* amorphous HfO2 with 6.7 OH per nm², reaction [C8H17O3P]* + HfCl4 → Cl* + [C8H17O3P]HfCl3* at a full inhibitor layer of octylphosphonic acid (bound by OctPO3H2 + OH* → PC8H17O3* + H* + H2O; 5.0 per nm²), 1.19 nm² cell: r²SCAN+rVV10 (remark: not checked against measurements; one patch of a glass that a learned potential made; the reference layer relaxed to a lower form) ΔE_rxn (separated reactants → adsorbed products) 0.51 eV
* amorphous SiO2 with 4.1 OH per nm², reaction O-H* + HfCp(NMe2)3 → O-Hf(C5H5)(NMe2)2* + HNMe2 (HfCp(NMe2)3 = (cyclopentadienyl)tris(dimethylamido)hafnium) at a full inhibitor layer of (dimethylamino)dimethyl(octyl)silane (bound by SiMe2(nOct)(NMe2) + H* → SiC10H23* + C2H7N; 2.8 per nm²), less one molecule per cell,, 1.45 nm² cell: ωB97M-V//r²SCAN+rVV10 (remark: not checked against measurements; one patch of a glass that a learned potential made; the reference layer relaxed to a lower form; the slab has a lower form) ΔE_rxn (separated reactants → adsorbed products) -1.14 eV